When Sr2Au4In2Al (space group I4/mmm) is calculated with r2SCAN, the interband part of Im ε(ω) at a photon energy of 3 eV is 9.0 and the interband part of Im ε(ω) at a photon energy of 5 eV is 4.0.
When Ca4In2O (space group I41/amd) is calculated with r2SCAN, the In 5s PDOS per atom integrated over occupied states is 1.5, the centroid of the occupied In 5s PDOS (EF = 0) is -5.85 eV, the In 5p PDOS per atom integrated over occupied states is 3.3, the centroid of the occupied In 5p PDOS (EF = 0) is -1.89 eV, the O 2p PDOS per atom integrated over occupied states is 5.4 and the centroid of the occupied O 2p PDOS (EF = 0) is -5.42 eV.
We ran r2SCAN on GdTbCu2O4 (space group P-3m1) (remark: 4f levels left out) and found that its calculated band gap is 2.94 eV.
We ran r2SCAN on TaNb4Se2S2 (space group C2/m) and found that its calculated electronic band gap Eg with SOC included is 0.00 eV.
We ran r2SCAN+rVV10 on NaSrAs (space group P-62m) and found that its avg. Bader charge (Na) is 0.77 e, its avg. Bader charge (Sr) is 1.37 e and its avg. Bader charge (As) is -2.14 e.
We ran r2SCAN on RuZn13 (space group C2/m) and found that its maximum ρλ over the transport axes is 19.9 ×10⁻¹⁶ Ω m².
We ran r2SCAN on YFeC2 (space group Amm2) and found that its electric field gradient Vzz at Y is -1.35 ×10²¹ V/m², its Y-site field-gradient asymmetry parameter is 0.84, its electric field gradient Vzz at Fe is -4.10 ×10²¹ V/m², its Fe-site field-gradient asymmetry parameter is 0.46, its electric field gradient Vzz at C is 2.19 ×10²¹ V/m² and its C-site field-gradient asymmetry parameter is 0.54.
When TlSnPS4 (space group Pna21) is calculated with r2SCAN+rVV10, the electron effective mass me* along the a direction is 0.60 mₑ, the effective mass of electrons along the crystallographic b axis is 0.62 mₑ and the electron effective mass along [001] is 0.66 mₑ.